According to r2SCAN meta-GGA, Hf2NbPb (space group P4/mmm) has a mean atomic volume of 21.3 Å^3/atom.

According to r2SCAN meta-GGA, Ni6ZnGa8 (space group R-3) has an elongation of the Wulff polyhedron of 1.12, a Wulff shape flatness of 1, an area fraction of the dominant facet family in the Wulff shape of 43 %, a mean surface energy of the equilibrium morphology of 1.50 J m⁻², a 5 nm particle formation energy of -0.242 eV per atom and a Wadell sphericity of the Wulff polyhedron of 0.93.

At the r2SCAN meta-GGA level, a (510) slab of Co7Al3 (space group C2/m) shows a surface energy of 2.26 J m⁻².

In the lab, CdGeAs2 (I-42d) shows a band gap of 0.53 eV, a band gap of 0.53 eV (0 K) and a density of 5.6 g/cm³ (chalcopyrite, 298 K, crystalline). At the HSE06+D3 level, chalcopyrite CdGeAs2 (space group I-42d) shows a computed minimum direct band gap of 0.71 eV, a computed band-gap energy (incl. SOC) of 0.65 eV, a density of 5.74 g/cm^3 and an energy relative to competing phases of -11 meV atom⁻¹.

At the r²SCAN+rVV10 level, Cd8Zn3TcTe12 (space group P1) shows a maximum local moment m_max of 3.39 μB, a magnetisation μ0M of 0.00 T and a FM stabilisation energy against the most favourable competing order of -10 meV per magnetic atom.

At the r2SCAN meta-GGA level, Pt3O4 (space group Pm-3n) shows a mean atomic volume of 12.5 Å^3/atom.

At the r²SCAN+rVV10 level, half-Heusler LiMgBi shows a modulus of elasticity in shear of 26 GPa and a Young's modulus of 62 GPa.

At the r²SCAN+rVV10 level, Lu3As2Se (space group P-3m1) shows a formation enthalpy of -1.81 eV per atom.

At the r2SCAN meta-GGA level, BiTa3O9 (space group Pnma) shows a mean surface energy of the equilibrium morphology of 1.02 J m⁻², an area fraction of the dominant facet family in the Wulff shape of 34 %, a Wulff shape flatness of 1.08, an elongation of the Wulff polyhedron of 1.21 and a 5 nm particle formation energy of -2.673 eV per atom.

At the r2SCAN meta-GGA level, Au2SnO3 (space group P212121) shows a magnetization M of 0.00 Bohr magnetons per atom.

At the r2SCAN meta-GGA level, Au32N (space group Pm-3m) (without spin polarization) shows a density of 18.31 g/cm^3, an atomisation energy per atom of 3.33 eV per atom and a total density of states (TDOS) at EF of 0.309 per eV per atom.

According to r2SCAN meta-GGA, Mg3IrO6 (space group R3) has a formation enthalpy of -2.07 eV per atom.